First-principles data

H2 interstitial in amorphous In-Zn oxide with a cation ratio of In:Zn = 1:3; HSE06 (relaxed in HSE06) (remark: a learned potential made the glass; not checked against measurements); standard deviation over sites beside voids of the lowest single-hop barrier (charge 0, from H2 to one H on metal and a hydroxyl): 0.15 eV; standard deviation over sites beside voids of the lowest single-hop barrier (charge 0, H2 moves to another place): 0.55 eV
molecular H2 at an interstitial site in a-In2O3; r²SCAN (remark: a learned potential made the glass; not checked against measurements); standard deviation over sites beside voids of the lowest single-hop barrier (charge 0, H2 moves to another place): 0.36 eV; standard deviation over sites beside voids of the lowest single-hop barrier (charge 0, from H2 to one H on metal and a hydroxyl): 0.04 eV
an interstitial H2 molecule in amorphous In-Ga-Zn oxide (In:Ga:Zn = 4:2:3); HISS (remark: a learned potential made the glass; not checked against measurements); standard deviation over sites beside voids of the lowest single-hop barrier (charge 0, from H2 to one H on metal and a hydroxyl): 0.09 eV; standard deviation over sites beside voids of the lowest single-hop barrier (charge 0, H2 moves to another place): 0.72 eV
interstitial H2 molecule in a-InGaZnO of composition In:Ga:Zn = 2:3:1; r²SCAN (remark: a learned potential made the glass; not checked against measurements); standard deviation over sites beside voids of the lowest single-hop barrier (charge 0, from H2 to one H on metal and a hydroxyl): 0.26 eV; standard deviation over sites beside voids of the lowest single-hop barrier (charge 0, H2 moves to another place): 0.46 eV
interstitial H2 molecule in a-InGaZnO of composition In:Ga:Zn = 1:1:4; HISS (remark: a learned potential made the glass; not checked against measurements); standard deviation over sites beside voids of the lowest single-hop barrier (charge 0, from H2 to one H on metal and a hydroxyl): 0.23 eV; standard deviation over sites beside voids of the lowest single-hop barrier (charge 0, H2 moves to another place): 0.27 eV
H2 interstitial in amorphous InGaZnO4 with a low mass density of 5.53 g cm⁻³; r²SCAN (remark: a learned potential made the glass; not checked against measurements); standard deviation over sites beside voids of the lowest single-hop barrier (charge 0, H2 moves to another place): 0.23 eV; standard deviation over sites beside voids of the lowest single-hop barrier (charge 0, from H2 to one H on metal and a hydroxyl): 0.25 eV